Simulation summary

## bixbyite In$_2$O$_3$ in Ia$\bar{3}$, aluminum replacing indium paired with molybdenum replacing indium (Al$_{In}$–Mo$_{In}$), charge +1, spin 1, on the In site with 6 O at a mean 2.18 Å and the In site with 6 O at a mean 2.19 Å, about C1 symmetry, nucleus: Mo with 6 O at 2.01 to 2.17 Å, part of the defect and with the most spin
HSE results
remark: transition-metal guests' couplings missed their lab check; the orbital term is left out, and may be large
principal ⁹⁵Mo hyperfine value (smallest in size): 63.0 MHz
principal ⁹⁵Mo hyperfine value (middle in size): 88.1 MHz
principal ⁹⁵Mo hyperfine value (largest in size): 100 MHz
core-polarization part of the isotropic ⁹⁵Mo hyperfine coupling: 18.1 MHz